DFT results

Task: estimate the DFT (LDA) result for Al_{Sn} in PbSnF4 (space group C2221, No. 20) (substituted fraction x = 1/4) (remark: doubtful: the moment doesn't fit the electron count, so bands are partly filled on this k-mesh).
Answer: total magnetization of the cell 0.564 μB and largest on-site spin moment 0.241 μB